r2SCAN+rVV10 gives O-deficient Ge-doped monoclinic ZrO2 (P21/c), 6.25% of cations replaced by Ge and 1.56% of O sites vacant without charge compensation (fully relaxed, single Zr30Ge2O63 SQS) an average Bader charge of Ge of 1.95 e, an average Bader charge of Zr of 2.68 e and an average Bader charge of O of -1.34 e.
r2SCAN+rVV10 gives the tetragonal polymorph of ZrO2 (P42/nmc) with germanium replacing 6.25% of the host cations (in-plane lattice fixed to the polar phase's (111) plane at -1% biaxial strain, most stable orientation of this phase, one Zr30Ge2O64 special quasirandom structure) an average Bader charge of Ge of 2.50 e, an average Bader charge of Zr of 2.70 e and an average Bader charge of O of -1.34 e.
r2SCAN+rVV10 predicts that tetragonal (P42/nmc) Hf0.5Zr0.5O2 with Ge on 6.25% of the cation sites (clamped to the polar phase's (111) plane at -2% biaxial strain, in its own lowest orientation, one quasi-random Hf15Zr15Ge2O64 cell) (remark: the tetragonal cell is distorted, and is tetragonal only on average) has an average Bader charge of Ge of 2.51 e, an average Bader charge of Hf of 2.73 e, an average Bader charge of Zr of 2.70 e and an average Bader charge of O of -1.35 e.
r2SCAN+rVV10 gives t-phase (P42/nmc) ZrO2 with Ge dopants on 12.5% of cation sites filling adjacent cation planes in turn, planes normal to c in the polar phase (unstrained Zr28Ge4O64 supercell) an average Bader charge of Ge of 2.50 e, an average Bader charge of Zr of 2.70 e and an average Bader charge of O of -1.34 e.
r2SCAN+rVV10 predicts that t-phase Hf0.5Zr0.5O2 (space group P42/nmc) with 6.25 cation% Ge and 6.25 cation% Ti (fully relaxed, single Hf14Zr14Ge2Ti2O64 SQS) has an average Bader charge of Ge of 2.50 e, an average Bader charge of Hf of 2.74 e, an average Bader charge of Zr of 2.70 e, an average Bader charge of Ti of 2.36 e and an average Bader charge of O of -1.34 e.